First-principles data

Q: What does r2SCAN give for hexagonal Y$_{10}$Al$_3$Sb$_3$ in P$\bar{6}$2m?
A: The plasma frequency is 1.63 eV, the rms Fermi velocity is 2.29 ×10⁵ m/s, the resistivity times mean free path is 46.0 ×10⁻¹⁶ Ω m², the lowest plasma frequency is 1.37 eV, the highest plasma frequency is 1.74 eV and the resistivity times mean free path along best axis is 41.7 ×10⁻¹⁶ Ω m².

Task: estimate the r2SCAN+U result for tetragonal LiTl$_2$MnF$_6$ in I4/mmm.
Answer: mean Bader basin volume (Li) 3.4 Å³, mean Bader basin volume (Tl) 24.6 Å³, mean Bader basin volume (Mn) 7.5 Å³ and mean Bader basin volume (F) 13.5 Å³

Q: What does r2SCAN give for orthorhombic HfO$_2$ in Pbcn?
A: The mean electron effective mass is 1.10 m_e.

Task: estimate the r2SCAN result for CrMn2ZnN in P4/mmm.
Answer: reflectance (450 nm) 45 %, reflectance (550 nm) 50 %, reflectance (633 nm) 51 % and reflectance (650 nm) 52 %

Q: What does r2SCAN give for hexagonal Nb$_2$Fe$_3$Si in P6$_3$/mmc?
A: The mean Bader basin volume (Nb) is 14.3 Å³, the mean Bader basin volume (Fe) is 12.3 Å³ and the mean Bader basin volume (Si) is 14.7 Å³.

Q: What does r2SCAN+rVV10 give for monoclinic ZrTeS$_4$ in P2/m?
A: The formation energy is -0.85 eV/atom.

Q: What does r2SCAN give for orthorhombic CuCrSnS$_4$ in Imma?
A: The elastic constant (C44) is 56.0 GPa, the elastic constant (C55) is 54.1 GPa and the elastic constant (C66) is 33.4 GPa.

Q: What does r2SCAN+rVV10 give for rhombohedral K3Pm3US8 in R-3m, rhombohedral?
A: The mean electron effective mass is 12.00 m_e.

Q: What does r2SCAN give for tetragonal LaPt$_2$AlSi in P4/nmm?
A: The shear modulus is 38.8 GPa, the Young's modulus is 107 GPa, the Poisson ratio is 0.37, the density is 10.3 g/cm³, the hydrostatic bulk modulus is 140 GPa and the universal anisotropy index is 2.2.

Task: estimate the r2SCAN+rVV10 result for cubic Fr$_2$KScCl$_6$ in Fm$\bar{3}$m.
Answer: highest NQR line (Cl) 4.40 MHz

Q: What does r2SCAN+rVV10 shifted to the HSE06 gap give for Ca2MgI6 in P-31m?
A: The onset of direct absorption at 1 per μm is 4.64 eV, the calculated onset above band gap is 0.29 eV, the onset of direct absorption at 10 per μm is 5.07 eV, the direct absorption at 589 nm is 0.00 per μm and the efficiency of an ideal solar cell 0.5 μm thick by direct absorption is 0.0 %.

Task: estimate the r2SCAN result for Ti5GaAl2 in I4/mmm.
Answer: permittivity at 633 nm (ε1) -1.7 and permittivity at 633 nm (ε2) 18

Task: estimate the r2SCAN result for monoclinic Cu$_2$ZnF$_8$ in P2$_1$/c.
Answer: field gradient Vzz (Cu) -25.8 ×10²¹ V/m², field gradient's asymmetry (Cu) 0.04, quadrupole coupling size (Cu) 137 MHz, highest NQR line (Cu) 68.5 MHz, field gradient Vzz (Zn) -1.94 ×10²¹ V/m² and field gradient's asymmetry (Zn) 0.85

Task: estimate the r2SCAN result for rhombohedral CaSc(BO$_3$)$_2$ in R$\bar{3}$.
Answer: quadrupole coupling size (Sc) 8.50 MHz, highest NQR line (Sc) 1.82 MHz, field gradient Vzz (B) 2.75 ×10²¹ V/m², field gradient's asymmetry (B) 0.00, quadrupole coupling size (B) 2.70 MHz and highest NQR line (B) 1.35 MHz

Task: estimate the r2SCAN result for V4CoRu5 in P4/mmm.
Answer: field gradient Vzz (Co) -0.48 ×10²¹ V/m², field gradient's asymmetry (Co) 0.00, quadrupole coupling size (Co) 4.90 MHz and highest NQR line (Co) 1.05 MHz

Task: estimate the r2SCAN result for monoclinic Nb$_4$Pt in C2/m.
Answer: states at the Fermi level per eV per atom of its element (Nb 4d) 0.73 and states at the Fermi level per eV per atom of its element (Pt 5d) 0.40